{"compound": "Au2CuAl", "space_group": "P4/mmm", "method": "LDA", "calculated energy gap [eV]": 0.00}
{"compound": "WMoS3Se", "space_group": "P3m1", "system": "at 1 GPa", "method": "DD-r2SCANH", "calculated energy gap [eV]": 1.07}
{"compound": "L21 Ni2MgSb", "method": "HSE06", "calculated energy gap [eV]": 0.00}
{"compound": "VCuAl", "space_group": "P4/nmm", "method": "vdW-DF-cx", "calculated energy gap [eV]": 0.00}
{"compound": "Nb3V2Cr", "space_group": "Cmmm", "system": "+1.2% isotropic strain within the (001) plane", "method": "r2SCAN", "calculated energy gap [eV]": 0.00}
{"compound": "FeRhAl2", "space_group": "P4/mmm", "method": "r2SCAN+SOC", "calculated energy gap [eV]": 0.00}
{"compound": "InAl2N3", "space_group": "P3m1", "system": "+1% uniaxial strain along [0001]", "method": "GLLB-SC", "calculated energy gap [eV]": 2.23}
{"compound": "TiGeO4", "space_group": "I-4m2", "system": "-3% biaxial strain in the (001) plane, other dimensions held", "method": "PBEsol", "calculated energy gap [eV]": 2.64}
{"compound": "MgB2C2", "space_group": "Pnnm", "method": "HSE06", "calculated energy gap [eV]": 2.25}
{"compound": "InGa2P3", "space_group": "I-4m2", "system": "+3% biaxial strain in the (001) plane, other dimensions held", "method": "HSEsol", "calculated energy gap [eV]": 1.53}
{"compound": "BaFCl", "space_group": "P4/nmm", "method": "GW (G0W0@HSE06)", "calculated energy gap [eV]": 8.54}
{"compound": "NaAlSe2", "space_group": "R3m", "method": "LDA", "calculated energy gap [eV]": 1.47}
{"compound": "rock-salt SrS", "space_group": "Fm-3m", "method": "MVS", "calculated energy gap [eV]": 3.06, "measured": "band gap 4.3 eV (rock salt, indirect)"}
{"compound": "Ag3PdNi", "space_group": "P2/m", "system": "at 16 GPa", "method": "HSE12", "calculated energy gap [eV]": 0.00}
{"compound": "YScAlN3", "space_group": "P3m1", "method": "GW (G0W0@PBE)", "calculated energy gap [eV]": 1.03}
{"compound": "LiNbPtZn", "space_group": "F-43m", "method": "SCAN", "calculated energy gap [eV]": 0.73}